First-principles data

When Zn₂SnO₄ (P₄₁₂₂) with substitutional W_Zn on 3.12% of Zn sites, 7.7×10²⁰ /cm³ (neutral impurity under periodic boundary conditions, site surrounded by 6 O, site-symmetry group 2, cell held at the undoped r2SCAN lattice, without spin-orbit coupling) is calculated with TASK on r²SCAN geometries (remark: not checked against measurements), the calculated average energy of the spin-majority W d gap state, referenced to the valence-band maximum is 2.57 eV, the calculated E_min(W d, majority spin, gap) − E_VBM is 2.35 eV, the calculated top of the majority-spin W d level in the gap above the valence band edge is 2.71 eV, the filling of the majority-spin W d level in the gap is 100 % and the fraction on W of the majority-spin W d level in the gap is 78 %.